compound  symmetry  functional  dense L/S contrast of the mask [%]  mask's best-focus shift between two pitches [nm]
W₂RhIr  Pmm2  Meep, on r2SCAN  91.5  10.5
WOs2Al3Ge2  P4/mmm  Meep, on r2SCAN  94.9  5.0
PaAu₂Sn  P6₃/mmc  Meep, on r2SCAN  94.2  8.5
TiMoSb3  P-4c2  Meep, on r2SCAN  91.2  11.5
SrLaOs2Ir2Si4  C222  Meep, on r2SCAN  96.7  5.4
RuAl₃  I4/mmm  Meep, on r2SCAN  91.5  7.5
MgRhBi  F4̄3m  Meep, on r2SCAN+rVV10  96.4  5.1
B2 IrAl  Pm-3m  Meep, on r2SCAN  100  12.8